{"compound": "Co₂PdPt₅", "space_group": "I4/mmm", "method": "PET-OMat-S (machine-learned potential)", "elastic-constant Debye temperature TD [K]": 292.9}
{"compound": "ScAgAl", "space_group": "P-6m2", "method": "hybrid DFT (HSE06)", "elastic-constant Debye temperature TD [K]": 396.1}
{"compound": "Cr2Ga", "space_group": "I4/mmm", "method": "DFT (PBEsol)", "elastic-constant Debye temperature TD [K]": 527.6}
{"compound": "BiCuHfS4", "space_group": "Imma", "method": "DFT (PBEsol)", "elastic-constant Debye temperature TD [K]": 268.8}
{"compound": "AlSiO₃", "space_group": "P3̄1m", "method": "DFT (PBEsol)", "elastic-constant Debye temperature TD [K]": 793.7}
{"compound": "TlIn₄Cl₂Br₃", "space_group": "C2/m", "method": "PET-MAD-S 1.6 (machine-learned potential)", "elastic-constant Debye temperature TD [K]": 97.93}
{"compound": "Ti₂MoSb", "space_group": "P4/mmm", "method": "DFT (PBEsol)", "elastic-constant Debye temperature TD [K]": 384.8}
{"compound": "ordered CuIn₀.₅Ga₀.₅O₂", "space_group": "Pmma", "method": "DFT (PBEsol)", "elastic-constant Debye temperature TD [K]": 398.6}
{"compound": "RhCu₂In", "space_group": "P4/mmm", "method": "DFT (PBEsol)", "elastic-constant Debye temperature TD [K]": 364.0}
{"compound": "Pb2Zn2STe2Se", "space_group": "Pm", "method": "DFT (PBEsol)", "elastic-constant Debye temperature TD [K]": 151.9}
{"compound": "HfZrMoIr", "space_group": "F4̄3m", "method": "DFT (PBEsol)", "elastic-constant Debye temperature TD [K]": 330.8}
{"compound": "Ti₂Zr₂N₃", "space_group": "C2/m", "method": "DFT (PBEsol)", "elastic-constant Debye temperature TD [K]": 625.7}
{"compound": "GaBN₂", "space_group": "P4̄m2", "method": "PET-OMAD-S (machine-learned potential)", "elastic-constant Debye temperature TD [K]": 910.2}
{"compound": "ordered Ba₀.₅Ca₀.₅LiP", "space_group": "P3̄m1", "method": "DFT (PBEsol)", "elastic-constant Debye temperature TD [K]": 390.2}
{"compound": "ordered Ti₀.₂₅Hf₀.₇₅B", "space_group": "Pmm2", "method": "DFT (PBEsol)", "elastic-constant Debye temperature TD [K]": 558.8}
{"compound": "BaAgO₄", "space_group": "P1̄", "method": "LC-ωPBE", "elastic-constant Debye temperature TD [K]": 256.4}
{"compound": "ordered Cd₀.₂₅Zn₀.₇₅S₀.₅Se₀.₅", "space_group": "Amm2", "method": "DFT (LDA)", "elastic-constant Debye temperature TD [K]": 278.2}
{"compound": "La2PdSi3", "space_group": "Pmm2", "method": "hybrid DFT (HSE06)", "elastic-constant Debye temperature TD [K]": 364.9}
{"compound": "GaGeSb", "space_group": "R3̄m", "method": "DFT (PBEsol)", "elastic-constant Debye temperature TD [K]": 259.9}
{"compound": "Ba₂CaCl₆", "space_group": "P6̄2m", "method": "DFT (PBEsol)", "elastic-constant Debye temperature TD [K]": 247.6}
{"compound": "lanthanum vanadate", "space_group": "I4₁/a", "system": "I41/a starting geometry", "method": "PET-OMAD-S (machine-learned potential)", "elastic-constant Debye temperature TD [K]": 263.0}
{"compound": "MgNiGa", "space_group": "I4mm", "method": "hybrid DFT (HSE06)", "elastic-constant Debye temperature TD [K]": 403.2}
{"compound": "ordered AlP₀.₅As₀.₅", "space_group": "C2/m", "method": "PET-OMAD-S (machine-learned potential)", "elastic-constant Debye temperature TD [K]": 393.8}
{"compound": "Sn₄Ge₃PbSi₂", "space_group": "R3m", "method": "PET-OMAD-S (machine-learned potential)", "elastic-constant Debye temperature TD [K]": 217.9}
{"compound": "Cs₄I₃F", "space_group": "Pm3̄m", "method": "DFT (LDA)", "elastic-constant Debye temperature TD [K]": 109.2}
{"compound": "Ti₂V₃C₄", "space_group": "C2/m", "method": "DFT (PBEsol)", "elastic-constant Debye temperature TD [K]": 833.2}
{"compound": "La₂AsBi", "space_group": "R3̄m", "method": "DFT (PBEsol)", "elastic-constant Debye temperature TD [K]": 223.0}
{"compound": "YIrH6", "space_group": "R-3m", "method": "vdW-DF2", "elastic-constant Debye temperature TD [K]": 375.4}
{"compound": "Cs4TlI4Cl", "space_group": "I4", "method": "PET-OMat-S (machine-learned potential)", "elastic-constant Debye temperature TD [K]": 87.82}
{"compound": "VGaFe₂", "space_group": "P4/mmm", "method": "DFT (PBEsol)", "elastic-constant Debye temperature TD [K]": 569.4}
{"compound": "BaPdO3", "space_group": "P6322", "method": "DFT (PBEsol)", "elastic-constant Debye temperature TD [K]": 318.4}
{"compound": "Sr₂AuCu", "space_group": "Fm3̄m", "method": "DFT (PBEsol)", "elastic-constant Debye temperature TD [K]": 187.6}